formula & symmetry & system & functional & result \\
\hline
BMoO3 & P6322, #182 & - & r²SCAN+U & r2SCAN+U BTE phonon MFP at 50% thermal conductivity accumulation at 300 K 74.7 nm; r2SCAN+U BTE 4ph share of heat-carrying phonon scattering at T = 300 K 3.0 % \\
orthorhombic SrCuO$_{2}$ & - & - & r²SCAN+U & r2SCAN+U BTE phonon MFP at 50% thermal conductivity accumulation at 300 K 30.9 nm; r2SCAN+U BTE 4ph share of heat-carrying phonon scattering at T = 300 K 5.2 % \\
Mg$_{11}$NiO$_{12}$ & P4/mmm, tetragonal & - & r²SCAN+U & r2SCAN+U BTE phonon MFP at 50% thermal conductivity accumulation at 300 K 177.5 nm; r2SCAN+U BTE 4ph share of heat-carrying phonon scattering at T = 300 K 5.2 % \\
VO & Pmmn, orthorhombic & - & r²SCAN+U & r2SCAN+U BTE phonon MFP at 50% thermal conductivity accumulation at 300 K 76.1 nm; r2SCAN+U BTE 4ph share of heat-carrying phonon scattering at T = 300 K 6.2 % \\
Cs7Cu7O12(O2)2 & Cmcm & - & r²SCAN+U & r2SCAN+U BTE phonon MFP at 50% thermal conductivity accumulation at 300 K 11.5 nm; κ$_{l}$,avg (300 K, isotopically pure, BTE, r²SCAN+U) 0.54 W/mK; r2SCAN+U BTE 4ph share of heat-carrying phonon scattering at T = 300 K 22.3 % \\
CdZn$_{3}$Ni$_{4}$Pd$_{2}$Pt$_{2}$O$_{16}$ & C2, monoclinic & - & r²SCAN+U & r2SCAN+U BTE phonon MFP at 50% thermal conductivity accumulation at 300 K 236.8 nm; r2SCAN+U BTE 4ph share of heat-carrying phonon scattering at T = 300 K 3.5 %; proportion of r2SCAN+U κ$_{lat}$ remaining with grain-boundary scattering in 50 nm grains at 300 K 26 % \\
MgVO$_{2}$ & R$\bar{3}$m, rhombohedral & - & r²SCAN+U & r2SCAN+U BTE phonon MFP at 50% thermal conductivity accumulation at 300 K 29.2 nm; r2SCAN+U BTE 4ph share of heat-carrying phonon scattering at T = 300 K 11.5 % \\
MgNiO$_{2}$ & I4$_{1}$/amd, tetragonal & - & r²SCAN+U & r2SCAN+U BTE phonon MFP at 50% thermal conductivity accumulation at 300 K 417.5 nm; r2SCAN+U BTE 4ph share of heat-carrying phonon scattering at T = 300 K 5.8 % \\
MgV$_{4}$O$_{9}$ & P4/n, tetragonal & - & r²SCAN+U & r2SCAN+U BTE phonon MFP at 50% thermal conductivity accumulation at 300 K 1.5 nm; r2SCAN+U BTE 4ph share of heat-carrying phonon scattering at T = 300 K 19.3 % \\
ScMoO$_{2}$ & C2/c, monoclinic & - & r²SCAN+U & r2SCAN+U BTE phonon MFP at 50% thermal conductivity accumulation at 300 K 87.7 nm; r2SCAN+U BTE 4ph share of heat-carrying phonon scattering at T = 300 K 8.0 % \\
Li$_{2}$NiGe$_{3}$O$_{8}$ & P4$_{3}$32, cubic & - & r²SCAN+U & r2SCAN+U BTE phonon MFP at 50% thermal conductivity accumulation at 300 K 140.7 nm; r2SCAN+U BTE 4ph share of heat-carrying phonon scattering at T = 300 K 1.8 % \\
monoclinic LuNiO$_{3}$ & - & - & r²SCAN+U & r2SCAN+U BTE phonon MFP at 50% thermal conductivity accumulation at 300 K 47.5 nm; r2SCAN+U BTE 4ph share of heat-carrying phonon scattering at T = 300 K 7.0 % \\
V2SiO4 & Pmma & - & r²SCAN+U & r2SCAN+U BTE phonon MFP at 50% thermal conductivity accumulation at 300 K 61.8 nm; r2SCAN+U BTE 4ph share of heat-carrying phonon scattering at T = 300 K 7.0 % \\
CmVO4 & I41/amd & - & r²SCAN+U & r2SCAN+U BTE phonon MFP at 50% thermal conductivity accumulation at 300 K 57.4 nm; r2SCAN+U BTE 4ph share of heat-carrying phonon scattering at T = 300 K 6.9 % \\
BaSr2Y2Cu2PtO10 & Cm & - & r²SCAN+U & r2SCAN+U BTE phonon MFP at 50% thermal conductivity accumulation at 300 K 14.9 nm; r2SCAN+U BTE 4ph share of heat-carrying phonon scattering at T = 300 K 12.2 % \\
Ni2(SO4)3 & R-3 & - & r²SCAN+U & r2SCAN+U BTE phonon MFP at 50% thermal conductivity accumulation at 300 K 29.2 nm; r2SCAN+U BTE 4ph share of heat-carrying phonon scattering at T = 300 K 18.5 % \\
Cu$_{2}$ScO$_{4}$ & C2/c, monoclinic & - & r²SCAN+U & r2SCAN+U BTE phonon MFP at 50% thermal conductivity accumulation at 300 K 44.5 nm; r2SCAN+U BTE 4ph share of heat-carrying phonon scattering at T = 300 K 3.1 % \\
CaCo$_{5}$O$_{10}$ & C2/c, monoclinic & temperature: 300 & r²SCAN+U & r2SCAN+U BTE phonon MFP at 50% thermal conductivity accumulation at 300 K 35.5 nm \\
WBO$_{3}$ & P6$_{3}$22, hexagonal & - & r²SCAN+U & r2SCAN+U BTE phonon MFP at 50% thermal conductivity accumulation at 300 K 99.7 nm; r2SCAN+U BTE 4ph share of heat-carrying phonon scattering at T = 300 K 3.6 % \\
Cu4O3 & I41/amd & - & r²SCAN+U & r2SCAN+U BTE phonon MFP at 50% thermal conductivity accumulation at 300 K 45.7 nm; r2SCAN+U BTE 4ph share of heat-carrying phonon scattering at T = 300 K 14.7 %; Δκ$_{lat}$/κ$_{lat}$ on full isotopic enrichment of every element (r2SCAN+U, 300 K) 3.2 % \\
Y$_{6}$Cu$_{11}$O$_{24}$ & P$\bar{1}$, triclinic & - & r²SCAN+U & r2SCAN+U BTE phonon MFP at 50% thermal conductivity accumulation at 300 K 88.6 nm; r2SCAN+U BTE 4ph share of heat-carrying phonon scattering at T = 300 K 3.0 % \\
Hg$_{2}$Ni$_{3}$TeO$_{8}$ & P2/c, monoclinic & - & r²SCAN+U & r2SCAN+U BTE phonon MFP at 50% thermal conductivity accumulation at 300 K 93.7 nm; r2SCAN+U BTE 4ph share of heat-carrying phonon scattering at T = 300 K 5.0 % \\
WMoO4 & Cmmm & - & r²SCAN+U & r2SCAN+U BTE phonon MFP at 50% thermal conductivity accumulation at 300 K 71.3 nm; r2SCAN+U BTE 4ph share of heat-carrying phonon scattering at T = 300 K 3.3 %; Δκ$_{lat}$/κ$_{lat}$ on full isotopic enrichment of every element (r2SCAN+U, 300 K) 3.2 % \\
BaCuO$_{2}$(O$_{2}$) & P$\bar{1}$, triclinic & - & r²SCAN+U & r2SCAN+U BTE phonon MFP at 50% thermal conductivity accumulation at 300 K 23.7 nm; r2SCAN+U BTE 4ph share of heat-carrying phonon scattering at T = 300 K 11.3 % \\
Mo$_{2}$O$_{3}$ & Pbcn, orthorhombic & - & r²SCAN+U & r2SCAN+U BTE phonon MFP at 50% thermal conductivity accumulation at 300 K 93.9 nm; r2SCAN+U BTE 4ph share of heat-carrying phonon scattering at T = 300 K 1.9 % \\
Mg$_{15}$CoO$_{16}$ & P4/mmm, tetragonal & - & r²SCAN+U & r2SCAN+U BTE phonon MFP at 50% thermal conductivity accumulation at 300 K 185.0 nm; Δκ$_{lat}$/κ$_{lat}$ on full isotopic enrichment of every element (r2SCAN+U, 300 K) 5.2 % \\
CuTi$_{2}$O$_{5}$ & C2/c, monoclinic & - & r²SCAN+U & r2SCAN+U BTE phonon MFP at 50% thermal conductivity accumulation at 300 K 17.3 nm; r2SCAN+U BTE 4ph share of heat-carrying phonon scattering at T = 300 K 7.6 % \\
Ba3CdCo2O6 & Pnma & - & r²SCAN+U & r2SCAN+U BTE phonon MFP at 50% thermal conductivity accumulation at 300 K 15.6 nm; r2SCAN+U BTE 4ph share of heat-carrying phonon scattering at T = 300 K 17.0 % \\
Ni$_{6}$O$_{7}$ & P$\bar{1}$, triclinic & - & r²SCAN+U & r2SCAN+U BTE phonon MFP at 50% thermal conductivity accumulation at 300 K 48.3 nm; r2SCAN+U BTE 4ph share of heat-carrying phonon scattering at T = 300 K 3.2 %; Δκ$_{lat}$/κ$_{lat}$ on full isotopic enrichment of every element (r2SCAN+U, 300 K) 1.3 % \\
FeAl(BO$_{3}$)$_{2}$ & R32, rhombohedral & - & r²SCAN+U & r2SCAN+U BTE phonon MFP at 50% thermal conductivity accumulation at 300 K 53.1 nm; r2SCAN+U BTE 4ph share of heat-carrying phonon scattering at T = 300 K 3.0 % \\
Zn$_{2}$CrTa$_{2}$O$_{8}$ & P$\bar{1}$, triclinic & - & r²SCAN+U & r2SCAN+U BTE phonon MFP at 50% thermal conductivity accumulation at 300 K 37.0 nm; r2SCAN+U BTE 4ph share of heat-carrying phonon scattering at T = 300 K 8.0 % \\
InCr(BO$_{3}$)$_{2}$ & R$\bar{3}$, rhombohedral & - & r²SCAN+U & r2SCAN+U BTE phonon MFP at 50% thermal conductivity accumulation at 300 K 104.9 nm; r2SCAN+U BTE 4ph share of heat-carrying phonon scattering at T = 300 K 3.1 % \\